Simulation summary

DFT-PBEsol run on trigonal SnCd3STe3 in P3m1, under biaxial strain of +0.8% in the (11-20) plane finished: energy relative to the unstrained cell = 0.460 meV/atom, mean in-plane stress, positive in tension = 0.368 GPa
DFT-PBEsol run on KC2N2I in C2/m, +2% uniaxial strain along [010], other dimensions held finished: energy relative to the unstrained cell = 0.185 meV/atom, uniaxial stress, positive in tension = 0.227 GPa
DFT-PBEsol run on rhombohedral Cr2Hf2C3 in R3m, under biaxial strain of +2% in the (10-10) plane finished: energy relative to the unstrained cell = 10.46 meV/atom, mean in-plane stress, positive in tension = 7.390 GPa
MACE-MPA-0 (machine-learned potential) run on cubic TiMnCoGa in F-43m, -2.4% biaxial (001) strain at constant perpendicular cell length finished: energy relative to the unstrained cell = 16.04 meV/atom, mean in-plane stress, positive in tension = -8.979 GPa
DFT (LDA) run on orthorhombic Cd3MgS2Se2 in Cmmm, uniaxial strain ε = -0.5% along [010] finished: energy relative to the unstrained cell = 0.242 meV/atom, uniaxial stress, positive in tension = -0.636 GPa
rVV10 run on C7H8O2Te in P-1, -0.75% uniaxial strain along [010] finished: energy relative to the unstrained cell = 0.083 meV/atom, uniaxial stress, positive in tension = -0.214 GPa
PET-OMat-S (machine-learned potential) run on L12 VCo3, under biaxial strain of +1.6% in the (001) plane finished: energy relative to the unstrained cell = 5.270 meV/atom, mean in-plane stress, positive in tension = 4.678 GPa
DFT-r2SCAN run on orthorhombic RbScGaF7 in Amm2, uniaxial strain ε = -1.2% along [001] finished: energy relative to the unstrained cell = 0.776 meV/atom, uniaxial stress, positive in tension = -1.166 GPa
DFT-PBEsol run on monoclinic Ba2BiTaO6, under biaxial strain of -3% in the (010) plane (remark: doubtful: two programs disagree under PBEsol) finished: energy relative to the unstrained cell = 23.83 meV/atom
PET-OMat-S (machine-learned potential) run on orthorhombic MoNi3 in Pmmn, under biaxial strain of -1.2% in the (010) plane finished: energy relative to the unstrained cell = 4.379 meV/atom, mean in-plane stress, positive in tension = -4.965 GPa
EAM (force field) run on tetragonal ZrPt6Ag in P4/mmm, under biaxial strain of -2.4% in the (001) plane finished: energy relative to the unstrained cell = 6.946 meV/atom, mean in-plane stress, positive in tension = -3.094 GPa
rVV10 run on laitakarite (Bi4Se3) in R-3m, +2% biaxial (10-10) strain at constant perpendicular cell length finished: energy relative to the unstrained cell = 6.347 meV/atom, mean in-plane stress, positive in tension = 1.520 GPa
PET-MAD-S 1.6 (machine-learned potential) run on In5GaP3Sb3 in P3m1, -1.2% uniaxial strain along [0001] finished: energy relative to the unstrained cell = 1.169 meV/atom, uniaxial stress, positive in tension = -1.067 GPa
EAM (force field) run on tetragonal Co2NiAl5 in I4mm, +2.4% [100] uniaxial strain, lateral dimensions fixed finished: energy relative to the unstrained cell = 5.398 meV/atom, uniaxial stress, positive in tension = 5.687 GPa
PET-MAD-S 1.6 (machine-learned potential) run on tetragonal RhAl2Cu2 in P4/m, under biaxial strain of -1% in the (001) plane (remark: doubtful: it relaxed to a cell whose proportions differ from the given one's by over 8%) finished: energy relative to the unstrained cell = 0.870 meV/atom, mean in-plane stress, positive in tension = -1.040 GPa
DFT-PBEsol run on NbCr3C4 in Pm-3m, -3% biaxial strain in the (001) plane finished: energy relative to the unstrained cell = 33.93 meV/atom, mean in-plane stress, positive in tension = -22.45 GPa
MACE-MPA-0 (machine-learned potential) run on L12 PtCu3, uniaxial strain ε = -3% along [110] finished: energy relative to the unstrained cell = 6.871 meV/atom, uniaxial stress, positive in tension = -5.998 GPa
PET-MAD-S 1.6 (machine-learned potential) run on monoclinic Mg2Fe2Ge2N in C2/m, under biaxial strain of +1% in the (010) plane finished: energy relative to the unstrained cell = 1.052 meV/atom, mean in-plane stress, positive in tension = 1.246 GPa
DFT-r2SCAN run on La2PdAs2 in P63/mmc, +3% biaxial strain in the (0001) plane, other dimensions held finished: energy relative to the unstrained cell = 29.20 meV/atom, mean in-plane stress, positive in tension = 5.807 GPa
MACE-MPA-0 (machine-learned potential) run on Y3ScO6 in R-3, +1.5% uniaxial strain along [0001] finished: energy relative to the unstrained cell = 1.216 meV/atom, uniaxial stress, positive in tension = 1.822 GPa
PET-OMat-S (machine-learned potential) run on cubic Sc6In2N in Fm-3m, under biaxial strain of +3% in the (111) plane finished: energy relative to the unstrained cell = 18.81 meV/atom, mean in-plane stress, positive in tension = 4.616 GPa
PET-OMAD-S (machine-learned potential) run on tetragonal Zr4TiMg5 in P4/mmm, under biaxial strain of +2% in the (001) plane finished: energy relative to the unstrained cell = 1.809 meV/atom, mean in-plane stress, positive in tension = 0.747 GPa
EAM (force field) run on tetragonal Pt6AgAu in P4/mmm, +3% biaxial (001) strain at constant perpendicular cell length finished: energy relative to the unstrained cell = 39.04 meV/atom, mean in-plane stress, positive in tension = 12.07 GPa
PET-OMat-S (machine-learned potential) run on rhombohedral PuCo3 in R-3m, under biaxial strain of +0.5% in the (0001) plane finished: energy relative to the unstrained cell = 0.652 meV/atom, mean in-plane stress, positive in tension = 1.501 GPa
PET-OMAD-S (machine-learned potential) run on NbPdSi in Pnma, +1.2% biaxial strain in the (010) plane finished: energy relative to the unstrained cell = 2.693 meV/atom, mean in-plane stress, positive in tension = 2.321 GPa
DFT-r2SCAN run on orthorhombic LaAuO2 in Pnnm, under biaxial strain of +1% in the (010) plane finished: energy relative to the unstrained cell = 1.511 meV/atom, mean in-plane stress, positive in tension = 1.595 GPa
DFT-PBEsol run on tetragonal CuAgHgSnTe4 in I-4, under biaxial strain of +0.75% in the (001) plane finished: energy relative to the unstrained cell = 0.579 meV/atom, mean in-plane stress, positive in tension = 0.541 GPa
SevenNet-0+D3(BJ) (machine-learned potential) run on monoclinic C18H8N4O2 in C2/m, +2% [100] uniaxial strain, lateral dimensions fixed finished: energy relative to the unstrained cell = 0.327 meV/atom, uniaxial stress, positive in tension = 0.537 GPa
MACE-MPA-0 (machine-learned potential) run on VPd3 in Pm-3m, +0.5% biaxial strain in the (001) plane finished: energy relative to the unstrained cell = 0.586 meV/atom, mean in-plane stress, positive in tension = 1.237 GPa
SevenNet-0 (machine-learned potential) run on scheelite-type YVO4 in I41/a, -3% uniaxial strain along [001] finished: energy relative to the unstrained cell = 5.100 meV/atom, uniaxial stress, positive in tension = -4.469 GPa
MEAM (force field) run on monoclinic MnFe4 in C2/m, under biaxial strain of +2.4% in the (001) plane finished: energy relative to the unstrained cell = 13.28 meV/atom, mean in-plane stress, positive in tension = 7.182 GPa
MACE-MPA-0 (machine-learned potential) run on monoclinic NiVO4 in C2/m, uniaxial strain ε = +3% along [010] finished: energy relative to the unstrained cell = 6.083 meV/atom, uniaxial stress, positive in tension = 5.365 GPa